An O atom (bonded to 3 Ga; 2.77 Å from the defect) (the higher in shift of 2 such) at interstitial H (charge -1; as H on metal; nearest metals Ga at 1.6 Å, Ga at 2.5 Å, Ga at 3.0 Å, Ga at 3.2 Å and Ga at 3.3 Å) in Ga<sub>2</sub>O<sub>3</sub> with an amorphous structure was studied in r²SCAN (remark: not checked against measurements; a learned potential made the glass; usually not the lowest form at this charge; includes a lasting rearrangement of the glass; without the cell's charged background, about 0.2 eV higher per unit of positive charge; with the core hole its sign may differ), where its O 1s binding energy shift without final-state effects, relative to the O average in the defect-free film equals 0.97 eV and its change in the atom's initial-state O 1s binding energy on introducing the defect equals 0.51 eV.